First-principles data

Calculations on the reaction Mo(CO)6 → Mo(CO)5* + CO at a full inhibitor layer of 1,2,4-triazole (bound by triazole + OH* → C2H2N3* + H2O; 3.4 per nm²) on a-SiO₂ (4.1 OH/nm²) (supercell area 1.45 nm², p_gas = 10 Pa) with transition-state theory on HSE06-D3(BJ)//r2SCAN+rVV10 (remark: not checked against measurements; one patch of a glass that a learned potential made; the slab has a lower form; with estimated vibrations) yield a log10 of the net rate per site in s⁻¹, ignoring competing reactions (150 °C) of -15.0, a log10 of the net rate per site in s⁻¹, ignoring competing reactions (250 °C) of -12.2 and a log10 of the net rate per site in s⁻¹, ignoring competing reactions (350 °C) of -10.3.

Calculations on the reaction Mo(cht)(CO)3 → Mo(cht)(CO)2* + CO (Mo(cht)(CO)3 = tricarbonyl(cycloheptatriene)molybdenum) at a full inhibitor layer of (dimethylamino)trimethylsilane (bound by SiMe3(NMe2) + H* → SiC3H9* + C2H7N; 2.7 per nm²) on a-Al₂O₃ (7.2 OH/nm²) (supercell area 1.11 nm², p_gas = 10 Pa) with transition-state theory on r2SCAN+rVV10 (remark: not checked against measurements; a spectator ligand has slipped on or left its metal; one patch of a glass that a learned potential made; the slab has a lower form; with estimated vibrations) yield a log10 of the net rate per site in s⁻¹, ignoring competing reactions (150 °C) of -21.4, a log10 of the net rate per site in s⁻¹, ignoring competing reactions (250 °C) of -17.7 and a log10 of the net rate per site in s⁻¹, ignoring competing reactions (350 °C) of -15.2.

With transition-state theory on r2SCAN+rVV10, we obtain for the reaction [C6H17N2Si]* + HfCpCl3 → Cl* + [C6H17N2Si]Hf(C5H5)Cl2* (HfCpCl3 = trichloro(cyclopentadienyl)hafnium) at a full inhibitor layer of bis(dimethylamino)dimethylsilane (bound by SiMe2(NMe2)2 → SiC6H17N2* + ½ H2; 1.9 per nm²) on clean (0001) surface of ruthenium (supercell area 1.57 nm², p_gas = 10 Pa) (remark: not checked against measurements; from a constrained structure, not a true saddle; the product can fall back, so it assumes a further step that takes 1 s; with estimated vibrations) a log10 of the net rate per site in s⁻¹, ignoring competing reactions (150 °C) of -10.3, a log10 of the net rate per site in s⁻¹, ignoring competing reactions (250 °C) of -11.1 and a log10 of the net rate per site in s⁻¹, ignoring competing reactions (350 °C) of -11.6.

Calculations on the reaction Mo(MeCp)(CO)2(NO) → O* + C8H7MoNO2* (Mo(MeCp)(CO)2(NO) = dicarbonyl(methylcyclopentadienyl)(nitrosyl)molybdenum) on clean (110) surface of tungsten (supercell area 1.13 nm², p_gas = 10 Pa) with transition-state theory on optB88-vdW//r2SCAN+rVV10 (remark: r2SCAN+rVV10 missed its lab check on sticking probabilities; an upper limit; no saddle was found; the adsorbed molecule has a nearly broken bond) yield a log10 of the net rate per site in s⁻¹, ignoring competing reactions (150 °C) of 4.2, a log10 of the net rate per site in s⁻¹, ignoring competing reactions (250 °C) of 4.2, a log10 of the net rate per site in s⁻¹, ignoring competing reactions (350 °C) of 4.1 and a log10 of the net rate per site in s⁻¹, ignoring competing reactions (450 °C) of 4.1.

Calculations on the reaction MoCp2H2 → MoH(C5H5)2* + H* (MoCp2H2 = bis(cyclopentadienyl)dihydridomolybdenum) at a full inhibitor layer of acetic acid (bound by AcOH → C2H3O* + O* + ½ H2; 3.9 per nm²), less one molecule per cell, on clean (110) surface of molybdenum (supercell area 1.54 nm², p_gas = 10 Pa) with transition-state theory on r2SCAN+rVV10 (remark: not checked against measurements; a higher saddle may lie on the way; an unconfirmed saddle; assumes that the H is carried off; the inhibitors move aside, over an unknown barrier; with estimated vibrations) yield a log10 of the net rate per site in s⁻¹, ignoring competing reactions (150 °C) of 4.1, a log10 of the net rate per site in s⁻¹, ignoring competing reactions (250 °C) of 4.1 and a log10 of the net rate per site in s⁻¹, ignoring competing reactions (350 °C) of 3.9.

With transition-state theory on optB88-vdW//r2SCAN+rVV10, we obtain for the reaction [C5H9O2]* + Hf(NMe2)4 → NMe2* + [C5H9O2]Hf(NMe2)3 (Hf(NMe2)4 = tetrakis(dimethylamido)hafnium) at a full inhibitor layer of pivalic acid (bound by tBuCOOH + NH2* → C5H9O2* + NH3; 3.4 per nm²) on amorphous Si₃N₄ with 4.3 NH₂ and 4.3 NH per 100 Å² of surface (supercell area 1.16 nm², p_gas = 10 Pa) (remark: not checked against measurements; from a constrained structure, not a true saddle; its edge-sharing tetrahedra may be unusually reactive; one patch of a glass that a learned potential made; other bonds change too; the final products' energy is unknown; the slab has a lower form; with estimated vibrations) a log10 of the net rate per site in s⁻¹, ignoring competing reactions (150 °C) of -65.1, a log10 of the net rate per site in s⁻¹, ignoring competing reactions (250 °C) of -53.9 and a log10 of the net rate per site in s⁻¹, ignoring competing reactions (350 °C) of -46.3.

With transition-state theory on r2SCAN+rVV10, we obtain for the reaction HfCp(NMe2)3 → Hf(C5H5)(NMe2)2* + NMe2* (HfCp(NMe2)3 = (cyclopentadienyl)tris(dimethylamido)hafnium) on bare Cu(111) (0.88 nm² cell, gas at 10 Pa) (remark: this method missed its lab check on sticking probabilities; crowded by its periodic images; the product can fall back, so it assumes a further step that takes 1 s) a log10 of the net rate per site in s⁻¹, ignoring competing reactions (150 °C) of -2.1, a log10 of the net rate per site in s⁻¹, ignoring competing reactions (250 °C) of -5.0, a log10 of the net rate per site in s⁻¹, ignoring competing reactions (350 °C) of -7.0 and a log10 of the net rate per site in s⁻¹, ignoring competing reactions (450 °C) of -8.3.

With transition-state theory on HSE06-D3(BJ)//r2SCAN+rVV10, we obtain for the reaction O-H* + Ru(tmm)(CO)3 → O-Ru(CO)3(tmm·H)* (Ru(tmm)(CO)3 = tricarbonyl(trimethylenemethane)ruthenium) at a full inhibitor layer of bis(dimethylamino)dimethylsilane (bound by SiMe2(NMe2)2 + H* → SiC4H12N* + C2H7N; 3.1 per nm²) on a-Ta₂O₅ (4.7 OH/nm²) (supercell area 1.27 nm², p_gas = 10 Pa) (remark: not checked against measurements; an upper limit; from a constrained structure, not a true saddle; one patch of a glass that a learned potential made; the final products' energy is unknown; the slab has a lower form; the true top may be higher; with estimated vibrations) a log10 of the net rate per site in s⁻¹, ignoring competing reactions (150 °C) of -27.9, a log10 of the net rate per site in s⁻¹, ignoring competing reactions (250 °C) of -22.7 and a log10 of the net rate per site in s⁻¹, ignoring competing reactions (350 °C) of -19.2.